- half-Heusler TiCoSb [F-43m], (110) surface, 12.5 Å film: WC conduction band minimum below the vacuum level 4.13 eV
- monoclinic Te2Se [C2], (100) slab, t_film = 10.8 Å: PBE+D3 conduction band minimum below the vacuum level 4.07 eV
- rhombohedral Cd5SeTe4 [R3m], (010) slab, t_film = 4.5 Å: GGA-PBEsol conduction band minimum below the vacuum level 3.48 eV
- cubic strontium fluoride [Fm-3m], (111) slab, t_film = 13.5 Å: GGA-PBEsol conduction band minimum below the vacuum level 1.40 eV
- rhombohedral AlBN2 [R3m], (11-20) slab, t_film = 5.7 Å: PW91 conduction band minimum below the vacuum level 2.63 eV
- beta-germanium nitride [P63/m], (0001) slab, t_film = 4.7 Å: GGA-PBE conduction band minimum below the vacuum level 5.77 eV
- tetragonal silver indium sulfide, (110) slab, t_film = 4.1 Å: PBEsol+D3 conduction band minimum below the vacuum level 3.91 eV
- PbGeAs2 [Cm], sheet, 2 layers: PBE+D3(BJ) conduction band minimum below the vacuum level 4.51 eV